Computed values

ordered HgSe0.2Te0.8 [Cm], (001) biaxial strain, ε = +1% by PBEsol => maximum distance from Hg to its first-shell neighbors 2.838 Å, εzz (z normal to the (001) plane) -1.259 %
Cd4HgSe2Te3 [Imm2], -1% biaxial strain in the (100) plane by PBEsol => maximum distance from Hg to its first-shell neighbors 2.799 Å, εzz (z normal to the (100) plane) 0.985 %
Cd4Hg4S7Se [Pm], -0.5% biaxial strain in the (001) plane by PBEsol => maximum distance from Hg to its first-shell neighbors 2.640 Å, εzz (z normal to the (001) plane) 0.584 %
HgCd4S2Te3 [Cm], (100) biaxial strain, ε = +2% by PBE => maximum distance from Hg to its first-shell neighbors 2.896 Å, εzz (z normal to the (100) plane) -1.967 %
HgZn5Se6 [Pm], +2% biaxial strain in the (001) plane by r²SCAN => maximum distance from Hg to its first-shell neighbors 2.657 Å, εzz (z normal to the (001) plane) -1.328 %
Zn3HgSe2Te2 [Pmm2], (001) biaxial strain, ε = -1% by r²SCAN => maximum distance from Hg to its first-shell neighbors 2.795 Å, εzz (z normal to the (001) plane) 1.195 %
MgCdHg2Te4 [Pmm2] by r²SCAN => maximum distance from Hg to its first-shell neighbors 2.854 Å
CdHgZn2S4 [Cm], at 6 GPa by r²SCAN => maximum distance from Hg to its first-shell neighbors 2.502 Å, volumetric change -7.505 %